Simulation summary

Formula & Symmetry & Case & Functional & Density of states within about 0.4 eV of the Fermi level [states/eV per atom] \\
\hline
Ca4AuAg2 & R-3m, no. 166 & neutral Ca-site vacancy (VCa) (5-fold site), 28-atom simulation cell & r²SCAN & 0.647 \\
Ti3TaGa2N2 & P3m1, no. 156 & substitutional Sn on the Ga site (SnGa) (next to 6 Ga and 6 Ti), 1/8 substitution & WC & 0.463 \\